Computed values

## SiOCH, modeled as methylated amorphous SiO<sub>2</sub> with 2.8 Si-CH<sub>3</sub> and 1.4 OH per nm², reaction O-H* + Ru(EtCp)2 → O-Ru(EtCp)* + EtCpH (Ru(EtCp)2 = bis(ethylcyclopentadienyl)ruthenium), 1.45 nm² cell, gas at 10 Pa
transition-state theory on rev-vdW-DF2//r2SCAN+rVV10 results
remark: not checked against measurements; one patch of a glass that a learned potential made; the slab may have a lower form
Arrhenius activation energy of desorption of the gaseous product (250 °C): 1.50 eV
log10 of the rate constant of desorption of the gaseous product in s⁻¹ (250 °C): 4.7